Computed values

Task: estimate the r2SCAN+DMFT at 600 K with a fixed double counting result for HfTa₂C₃ in #71.
Answer: magnetic-ion contribution to the states at the poorer edge of the DMFT gap (0 if there is no gap or a wide band sets it) 0.00 %

Task: estimate the PBEsol+DMFT at 600 K with a fixed double counting result for MnGaAl in Amm2.
Answer: magnetic-ion contribution to the states at the poorer edge of the DMFT gap (0 if there is no gap or a wide band sets it) 0.00 % and average long-lived magnetic moment of the Mn atoms from DMFT 1.44 Bohr magnetons